| Crystal | Space group | System | Method | Remark | Result |
|---|---|---|---|---|---|
| ordered Mg0.5Cd0.5Se0.75Te0.25 | C2, monoclinic | Sb dopant on a Se site (site 2 of 2), 1 in 12 | BEEF-vdW | doubtful | net spin magnetisation per cell 0.334 μ_B; highest spin magnetic moment among all atomic sites 0.078 μ_B |
| HfRh6Si4 | P-6m2, hexagonal | neutral Rh antisite on the Si site (9-fold site), 33-atom cell, from the pure elements | optB86b-vdW | doubtful: it includes the strain energy of another functional's geometry | defect formation enthalpy ΔH_f 5.52 eV |
| GeRhSc | Pnma, orthorhombic | - | HSE06 | doubtful: it includes the strain energy of another functional's geometry | enthalpy of formation -1.19 eV atom⁻¹ |
| TiZnGa | P-6m2 | - | PBEsol | - | mean atomic volume 14.8 Å3/atom |